Computed values

Au1 In1 Se2 in R3m, #160
functional: revTPSS
density of states within about 0.4 eV of the Fermi level: 0.197 states/eV per atom

TiMo3C2N2 in P-3m1, O substituting for C, 12.5% O
functional: optB88-vdW
density of states within about 0.4 eV of the Fermi level: 0.386 states/eV per atom

Hf1 N3 V1 Zr1 in P3m1, #156
functional: LAK
remark: doubtful
density of states within about 0.4 eV of the Fermi level: 0.528 states/eV per atom

ordered Zr0.5Ti0.5N in P4/mmm, #123
functional: PBE
density of states within about 0.4 eV of the Fermi level: 0.403 states/eV per atom

Ni6BSi2 in P-62m
functional: PBE
density of states within about 0.4 eV of the Fermi level: 0.459 states/eV per atom

NbWMoC3 in P3m1, B substituting for C (next to 3 Mo and 3 Nb), 1 in 12
functional: PBE
density of states within about 0.4 eV of the Fermi level: 0.448 states/eV per atom

HfTaC2 in R-3m, W substituting for Ta, 25% W
functional: optB88-vdW
density of states within about 0.4 eV of the Fermi level: 0.292 states/eV per atom

osmium(VI) oxide in Pm-3m, #221
functional: PBE
remark: doubtful
density of states within about 0.4 eV of the Fermi level: 0.371 states/eV per atom